DFT results

ZrRuSiN (space group R3m) was studied in WC, where its E_f equals -0.62 eV/atom. Pt3CdO6 (space group Cmmm) was studied in DFT (LDA) (remark: doubtful: it includes the strain energy of another functional's geometry), where its E_f equals -1.00 eV/atom. Within DFT (LDA), Si3C2Ge (space group P3m1) (remark: doubtful: it includes the strain energy of another functional's geometry) is found to have an E_f of 0.14 eV/atom. wurtzite zinc selenide (space group P6_3mc) was studied in MACE-MPA-0+D3(BJ) (machine-learned potential), where its E_f equals -0.69 eV/atom. Experimentally, ZnSe (F-43m) has a formation enthalpy of -163 kJ/mol (298 K). Ta2Be (space group I4/mcm) was studied in revTPSS (remark: doubtful: it includes the strain energy of another functional's geometry), where its E_f equals -0.16 eV/atom. Within DFT (PBE), Al2B4N5As (space group Cm) (remark: doubtful: it includes the strain energy of another functional's geometry) is found to have an E_f of -0.75 eV/atom. Within PET-OMat-S (machine-learned potential), In3Al2NAs4 (space group R3m) is found to have an E_f of -0.16 eV/atom. cubic cadmium telluride was studied in PBE+D3(BJ), where its E_f equals -0.35 eV/atom. In experiments on it, the formation enthalpy is -92.5 kJ/mol (single crystal, 298 K). Within DFT (PBEsol), Ge5SSe4 (space group R-3m) is found to have an E_f of -0.24 eV/atom. TaReS3Se (space group P3m1) was studied in DFT (LDA), where its E_f equals -0.87 eV/atom. Within LAK, ZrPtAs2Cl2 (space group P2/m) (remark: doubtful: it includes the strain energy of another functional's geometry) is found to have an E_f of -0.61 eV/atom. LaYCo4Cu4As4 (space group Pm) was studied in DFT (PBEsol), where its E_f equals -0.44 eV/atom. Ga6Se7 (space group P2_1/m) was studied in DFT (PBE) (remark: doubtful: it includes the strain energy of another functional's geometry), where its E_f equals -0.43 eV/atom. VWC2 (space group P-6m2) was studied in DFT (r2SCAN), where its E_f equals -0.24 eV/atom. Within DFT (PBEsol), ThSbTe (space group P4/nmm) is found to have an E_f of -1.07 eV/atom. A sheet of HfTiSe2Te2 was studied in DFT (PBE), where its E_f equals -0.99 eV/atom. Within DFT (LDA), MoTaSe4 (space group P-6m2) (remark: doubtful: it includes the strain energy of another functional's geometry) is found to have an E_f of -0.73 eV/atom. Ga3PSb2 (space group P3m1) was studied in PET-MAD-S 1.6 (machine-learned potential), where its E_f equals -0.26 eV/atom. Within DFT (PBE), Zn2SSe (space group R3m) is found to have an E_f of -0.74 eV/atom. Within DFT (LDA), rubidium nickel fluoride (RbNiF3) (space group Pm-3m) is found to have an E_f of -2.31 eV/atom. Hf2ZrNbO8 (space group Pmm2) was studied in DFT (PBE) (remark: doubtful: it includes the strain energy of another functional's geometry), where its E_f equals -3.20 eV/atom. VNiCu (space group Imm2) was studied in PET-OMat-S (machine-learned potential), where its E_f equals -0.07 eV/atom. NiFe (space group R-3m) was studied in DFT (LDA) (remark: doubtful: it includes the strain energy of another functional's geometry), where its E_f equals 0.02 eV/atom. defect chalcopyrite zinc indium selenide was studied in PBE+D4, where its E_f equals -0.58 eV/atom.